Simulation summary

We ran PBE0-D3(BJ)//ωB97X-D3(BJ) on dissociative electron ionisation of an isolated TaCl<sub>2</sub>(OH) molecule into TaCl<sub>2</sub>⁺, neutral OH and 2 outgoing electrons (remark: not checked against measurements; a ground state's spin is unsure) and found that its reaction threshold energy from thermochemistry at 0 K is 13.01 eV. When ion-pair production in the gas phase (e + NbOCl<sub>2</sub> → NbCl<sub>2</sub>⁺ + O⁻ + e) is calculated with ωB97M-V//ωB97X-D3(BJ) (remark: not checked against measurements; unsure, as CCSD(T) disagrees), the reaction threshold energy from thermochemistry at 0 K is 13.77 eV. We ran PBE0-D3(BJ)//ωB97X-D3(BJ) on the gas-phase ion-pair dissociation e⁻ + FCN → CF⁻ + N⁺ + e⁻ (parent molecule: cyanogen fluoride) (remark: not checked against measurements) and found that its reaction threshold energy from thermochemistry at 0 K is 21.39 eV. When the gas-phase ion-pair formation e⁻ + AlMe2(NMe2) → AlMe(NMe2)⁺ + CH3⁻ + e⁻ is calculated with PBE0-D3(BJ)//ωB97X-D3(BJ) (remark: not checked against measurements), the reaction threshold energy from thermochemistry at 0 K is 9.82 eV. When the gas-phase dissociative ionization e⁻ + GaH3(PMe3) → GaH3 + PMe3⁺ + 2 e⁻ is calculated with PBE0-D3(BJ)//ωB97X-D3(BJ) (remark: not checked against measurements), the reaction threshold energy from thermochemistry at 0 K is 8.69 eV. When the dissociation of an isolated BH(OH)<sub>2</sub> molecule into B(OH)<sub>2</sub> and H⁻ upon capture of a free electron is calculated with r2SCAN-D4//ωB97X-D3(BJ) (remark: not checked against measurements), the reaction threshold energy from thermochemistry at 0 K is 3.61 eV. When the gas-phase dissociative electron attachment e⁻ + MoMeF → MoMe + F⁻ is calculated with B2GP-PLYP-D3(BJ)//ωB97X-D3(BJ) (remark: not checked against measurements), the reaction threshold energy from thermochemistry at 0 K is 1.82 eV. We ran PBE0-D3(BJ)//ωB97X-D3(BJ) on the gas-phase dissociative electron attachment e⁻ + ZrF4(PMe3) → ZrF3(PMe3)⁻ + F (remark: not checked against measurements; a ground state's spin is unsure) and found that its reaction threshold energy from thermochemistry at 0 K is 6.32 eV. We ran r2SCAN-D4//ωB97X-D3(BJ) on the gas-phase ion-pair formation e⁻ + 2-C5F8 → CF3CCCF2CF2⁺ + F⁻ + e⁻ (parent molecule: octafluoro-2-pentyne) (remark: not checked against measurements) and found that its reaction threshold energy from thermochemistry at 0 K is 10.80 eV. When the gas-phase ion-pair formation e⁻ + Al(dmae) → Al⁺ + dmae⁻ + e⁻ (dmae: 2-dimethylaminoethoxo) is calculated with B2GP-PLYP-D3(BJ)//ωB97X-D3(BJ) (remark: not checked against measurements), the reaction threshold energy from thermochemistry at 0 K is 9.44 eV. When Cl-atom loss on electron ionization of gaseous TaF<sub>3</sub>Cl<sub>2</sub> (products: TaF<sub>3</sub>Cl⁺ + Cl + 2 e⁻) is calculated with B2GP-PLYP-D3(BJ)//ωB97X-D3(BJ) (remark: not checked against measurements), the reaction threshold energy from thermochemistry at 0 K is 11.66 eV. We ran CCSD(T)//ωB97X-D3(BJ) on the gas-phase dissociative electron attachment e⁻ + HfCl2I → HfCl2⁻ + I (remark: not checked against measurements; includes a large, rough spin-orbit shift) and found that its reaction threshold energy from thermochemistry at 0 K is 2.21 eV.